Computed values

r2SCAN with HSE06 band edges predicts that Mg on Cu's site in Cu2ZnSiS4 (Pc) (site 2a at 0 0.15 0) (remark: further charges may be stable) has a transition level above valence band (+1/-1) of 2.59 eV and a transition level below conduction band (+1/-1) of 0.46 eV.

DD-RSH-CAM predicts that an Al substitutional on Mg in tetragonal Cu2MgSiS4 (I-42m) (remark: further charges may be stable) has a transition level above valence band (+1/0) of 2.92 eV, a transition level below conduction band (+1/0) of 0.82 eV, a transition level above valence band (0/-1) of 3.44 eV and a transition level below conduction band (0/-1) of 0.31 eV.

r2SCAN with HSE06 band edges predicts that a C substitutional on N in monoclinic strontium vanadium nitride Sr2VN3 (C2/c) (Wyckoff position 4e at (0, 0.55, 0.25)) (remark: further charges may be stable) has a transition level above valence band (0/-1) of 0.83 eV and a transition level below conduction band (0/-1) of 1.71 eV.

PBE0 predicts that a Si substitutional on Zr adjacent to a vacancy on the O sublattice in monoclinic zirconium oxide (P21/c) has a transition level above valence band (+2/0) of 4.42 eV, a transition level above valence band (0/-1) of 4.91 eV and a transition level above valence band (-1/-2) of 5.41 eV.

HSE06 gives a vacancy on the H sublattice in triclinic C16H14CuIN2S3 (P-1) (remark: further charges may be stable) a transition level above valence band (0/-1) of 1.75 eV and a transition level below conduction band (0/-1) of 1.24 eV.

HSE06 predicts that Al on Si's site next to B on C's site in 3C-SiC (F-43m) (remark: at or just beyond a band edge in HSE06) has a transition level above valence band (+1/0) of -0.03 eV and a transition level below conduction band (+1/0) of 2.26 eV.

HSE06 gives O vacancy in SrBe3O4 (P-62c) (site 2d at 2/3 1/3 0.25) (remark: further charges may be stable) a transition level above valence band (+2/+1) of 3.34 eV, a transition level below conduction band (+2/+1) of 2.39 eV, a transition level above valence band (+1/0) of 4.08 eV and a transition level below conduction band (+1/0) of 1.65 eV.

r2SCAN with HSE06 band edges gives a Si substitutional on O in cubic scandium(III) oxide (Ia-3) (remark: further charges may be stable) a transition level above valence band (+4/+3) of 3.53 eV, a transition level below conduction band (+4/+3) of 2.16 eV, a transition level above valence band (+3/0) of 3.66 eV, a transition level below conduction band (+3/0) of 2.03 eV, a transition level above valence band (0/-1) of 4.65 eV and a transition level below conduction band (0/-1) of 1.05 eV.